Simulation summary

At the DFT (r2SCAN) level, I trapped at a vacancy of Ni in Ni2Al3 (space group P-3m1) (I next to 4 Ni and 5 Al, one Al atom moved from its own site to a site of Ni) (remark: not checked against measurements; the lowest interstitial has a host atom off its site, which may take a high barrier to reach; in the undisturbed crystal it would dissolve less, bind to vacancies much more strongly and perhaps move faster) shows a binding energy E_b between the vacancy and the I interstitial (zero-point vibrations omitted, positive if binding is favourable) of 1.34 eV and an interstitial I–vacancy binding energy including zero-point energy (positive = attractive) of 1.34 eV.